Calculated properties

At the rMS-RPBEl level, PdFeOTe (100) (space group P4/nmm) (7.7 Å thick) shows a net moment of 0.82 μB/atom.
According to r²SCAN, the (010) surface of TlHfS2Cl (space group P21/m) (12.8 Å film) has a surface energy of 0.43 J/m2.
According to PBEsol, Cd2ZnSe3 (110) (space group Cmc2_1) (8.2 Å thick) has an electron affinity of 4.14 eV.
At the PBEsol level, Zn substituting for Ge (site 1 of 2) in Ge3N4 (space group P31c) (1 in 12) shows a substitution energy of 3.74 eV.